Calculated properties

fergusonite LuTaO₄ in C2/c / r2SCAN / a-axis lattice thermal conductivity at 300 K (r2SCAN, phonon BTE) 6.79 W/mK / lattice thermal conductivity along the b axis at 300 K (BTE, r2SCAN) 4.25 W/mK / c-axis phonon thermal conductivity κph at T = 300 K (Boltzmann transport equation, r²SCAN meta-GGA) 6.57 W/mK / Λ50 at 300 K (phonon BTE, r2SCAN) 22.1 nm / isotopically pure average lattice thermal conductivity at 300 K (r2SCAN, BTE) 5.76 W/mK / τ_4ph⁻¹/τ_tot⁻¹ for heat-carrying modes (r2SCAN-BTE, T = 300 K) 5.1 %
Sc2GeCl2 in R-3m / HSE06 / calculated bandgap energy 0.21 eV
(011̄8) HgInPSe surface in R3m / r²SCAN+rVV10 / γ_surf 0.58 J m-2
Cs2SbBr5 in I4mm / r²SCANh / calculated smallest direct gap 3.73 eV / theoretical density 3.95 g/cm^3 / energy relative to the most stable decomposition products 15 meV/atom
In₂SnO₅ in I4₁/amd / r2SCAN / phonon thermal conductivity κph in the direction where it is highest, from the Boltzmann equation with r2SCAN at 300 K 3.09 W/mK
(213̄0) α-Ge₃N₄ surface / r2SCAN (remark: may be polar) / γ_surf 2.17 J m-2
Sc₂HfSe₄ in Cmmm, gap: HSE06, wavelength: 248, period: 100, width: 30, height: 225 / Meep, on r²SCAN / wire-grid polarizer extinction ratio at 248 nm 58.8 dB / wire-grid transmission for the passed polarisation at 248 nm 27 %
Rb₂SnP₂ in Ibam / r²SCAN+rVV10 / a-axis lattice thermal conductivity at 300 K (r2SCAN, phonon BTE) 0.84 W/mK / lattice thermal conductivity along the b axis at 300 K (BTE, r2SCAN) 0.59 W/mK / c-axis phonon thermal conductivity κph at T = 300 K (Boltzmann transport equation, r²SCAN meta-GGA) 1.67 W/mK / Λ50 at 300 K (phonon BTE, r2SCAN) 7.8 nm / isotopically pure average lattice thermal conductivity at 300 K (r2SCAN, BTE) 1.04 W/mK / τ_4ph⁻¹/τ_tot⁻¹ for heat-carrying modes (r2SCAN-BTE, T = 300 K) 14.8 %
K₂ZnTe₂ in Ibam / G0W0 from r²SCAN (with r²SCAN's spin-orbit coupling added) / calculated G0W0+SOC direct band gap 3.52 eV / smallest vertical gap minus band gap by single-shot GW including spin-orbit effects 0.14 eV
Hf₃O₃N₂ in Cmcm / HSE06+D3 / calculated bandgap energy 4.61 eV
CaMgPb in Pnma / r²SCAN+rVV10 / calculated bandgap energy 0.00 eV
Na4CuO3 in Cc / r²SCANh / formation energy from the elements -1.26 eV/atom
Sr2Ge3O8 in P63mc / r2SCAN / magnetic moment 0.00 μB/atom
YZrB₄ in P6/mmm / r2SCAN / theoretical density 5.55 g/cm^3 / energy relative to the most stable decomposition products -5 meV/atom / cohesive energy 6.60 eV/atom / D(EF) 0.23 per eV per atom
ZnBeGe₂N₄ in I4̄ / AMSET without the carriers' screening of phonons (r²SCAN's bands fitted to HSE06's, with spin-orbit coupling) / electron mobility at 900 K (AMSET) 49 cm2/V·s / AMSET power factor at 900 K and optimal electron doping 5.0 μW/(cm K²) / AMSET thermopower at n = 10¹⁹ cm⁻³ and T = 900 K -250 μV K⁻¹ / peak dimensionless figure of merit for electron carriers at 900 K with an assumed phonon thermal conductivity κph 0.33 / second-best-axis μn at 900 K computed with AMSET 48 cm2/V·s / Fröhlich scattering rate for electrons in the pristine material at 900 K 114.3 per ps
YInO₃ in P6₃cm / r²SCAN+rVV10 with independent particles and HSE06's gap, where absorption reaches 1 per μm (remark: by direct transitions alone, 0.35 eV above the indirect gap) / absorption onset (α = 1 μm⁻¹) 3.95 eV
BaLa₃Se₄ in P6₃/mmc / r²SCAN+rVV10 / formation energy from the elements -2.28 eV/atom
Fe₉O₁₀ in P1̄ / HSE06, on the structure from r²SCAN+U / high-frequency dielectric constant (HSE06) 5.72
(101) Ga₄Te₃ surface in Pnnm / r²SCAN+rVV10 / γ_surf 0.44 J m-2
BiIn₂O₅ in C2/c / r2SCAN / theoretical density 7.61 g/cm^3 / energy relative to the most stable decomposition products 107 meV/atom / cohesive energy 4.10 eV/atom / D(EF) 0.32 per eV per atom
CdZn₄O₅ in I4̄m2 / r2SCAN / a-axis lattice thermal conductivity at 300 K (r2SCAN, phonon BTE) 18.78 W/mK / lattice thermal conductivity along the b axis at 300 K (BTE, r2SCAN) 18.78 W/mK / c-axis phonon thermal conductivity κph at T = 300 K (Boltzmann transport equation, r²SCAN meta-GGA) 8.03 W/mK / Λ50 at 300 K (phonon BTE, r2SCAN) 33.5 nm / isotopically pure average lattice thermal conductivity at 300 K (r2SCAN, BTE) 16.27 W/mK / τ_4ph⁻¹/τ_tot⁻¹ for heat-carrying modes (r2SCAN-BTE, T = 300 K) 16.0 %
Sr9Sn3N2 in P-3m1 / HSE06 / magnetic moment 0.07 μB/atom
Ba₈ZrNb₁₉O₃₆ in P4/mmm / r2SCAN / average volume per atom 13.4 Å^3/atom
CaHfN2 in R-3m / r²SCAN's bands fitted to HSE06's (with spin-orbit coupling) / band gap used in the calculation (HSE06 with spin-orbit coupling) 1.40 eV